Computed values

r²SCAN+rVV10 gives an isolated GaN(0001) slab of 6 cation planes built from the P6_3mc wurtzite phase (2 by 2 cell, the positive face taking up 2 F⁻ and the negative face the same number of H⁺ for every 35 Å²) (remark: not checked against measurements) an avg. N bond length (N CN = 4, positive polar face) of 1.93 Å and an average Bader charge of N_4c on the P+ surface of -1.60 e.

r²SCAN+rVV10 gives a free-standing (0001) film of 2 cation layers cut from wurtzite (P63mc) AlN (2×2 cell, with 3 × (F⁻ added on the positive face and H⁺ added on the negative face) per 33 Å² cell) (remark: not checked against measurements) a mean bond length of nitrogen with 4 cation neighbours on the negatively polarised face of 1.93 Å and an average net Bader charge of N with 4 cation neighbors at the P− surface of -2.40 e.

r²SCAN+rVV10 gives a β-Ga2O3(010) slab in vacuum (10 cation layers, bulk space group C2/m) (orientation given for a 12.2 × 3.0 × 5.8 Å bulk cell, 2 × 2 nitrogen atoms replacing 2 × 3 oxygen atoms per 69 Å² cell on each face) (remark: not checked against measurements; it may have no barrier to the lower form; only metastable) a mean bond length of N bound to 4 cations inside the film of 1.93 Å and an average Bader charge of N coordinated by 4 cations in the film interior of -1.63 e.